At the HISS level, Pt3Ag5 [R-3m] shows a density of states within about 0.4 eV of the Fermi level of 0.275 states/eV per atom.

At the DFT-PBEsol level, Ga-site Al (8-fold site) in Y2Pt4NiGa3 [C222] (1/9 substitution) shows a density of states within about 0.4 eV of the Fermi level of 0.544 states/eV per atom.

At the DFT-HSE06 level, Al-site Na in Ti2AlN MAX phase (1/8 substitution) shows a density of states within about 0.4 eV of the Fermi level of 0.365 states/eV per atom.

At the DFT-HSE06 level, Sr4SbP2 [I-42d] shows a density of states within about 0.4 eV of the Fermi level of 0.662 states/eV per atom.

According to revTPSS, Mo-site Nb in alpha-MoB2 [P6/mmm] (doped with 12.5% niobium) has a density of states within about 0.4 eV of the Fermi level of 0.479 states/eV per atom.

According to OFR2, a neutral S vacancy (site 4 of 6) in TaW2S6 [Cm] (27-atom supercell) has a density of states within about 0.4 eV of the Fermi level of 0.368 states/eV per atom.

At the HSE12s level, WAl5 [P6322] shows a density of states within about 0.4 eV of the Fermi level of 0.159 states/eV per atom.

According to DFT (LDA), ZrAgPdSn [F-43m] has a density of states within about 0.4 eV of the Fermi level of 0.423 states/eV per atom.

According to DFT-HSE06, Ir-site In in Ti3IrO [I4/mcm] (1/8 substitution) has a density of states within about 0.4 eV of the Fermi level of 0.539 states/eV per atom.

According to DFT-r2SCAN, Be substituting for Co in Heusler MnCo2Si [Fm-3m] (1 in 16) has a density of states within about 0.4 eV of the Fermi level of 0.316 states/eV per atom, a spin polarisation near the Fermi level of 70.53 %, a net spin moment of the cell of 39 μB and a largest spin moment on one atom of 3.154 μB.

According to DFT (LDA), In-site Hg (next to 2 Ir) in BaIrIn4 [Pmma] (1/16 substitution) has a density of states within about 0.4 eV of the Fermi level of 0.434 states/eV per atom.

At the HISS level, Cr-site Pb in C15 NbCr2 [Fd-3m] (1/16 substitution) shows a density of states within about 0.4 eV of the Fermi level of 0.512 states/eV per atom.